DFT results

Crystal	System	Functional	Remark	Reaction barrier with respect to the adsorbed reactant [eV]
amorphous SiO<sub>2</sub> surface with 4.1 OH nm⁻²	etch step (*O)3Si(OH) + HF(g) + HF(g) → (*O)2SiF(OH) + *OH + HF(g) (HF breaking the Si-O back bond, with a second HF as the proton's relay), at one SiO₄ unit with initial-state Si–O distances of 1.59, 1.61, 1.64 and 1.65 Å, lateral cell area 1.45 nm²	RPBE//r2SCAN+rVV10	r2SCAN+rVV10 missed its lab check on barriers; a higher saddle may lie on the way; one patch of a glass that a learned potential made; one site of one small amorphous model; the saddle covers only part of the step; the surface is metastable, as it has a lower form	1.44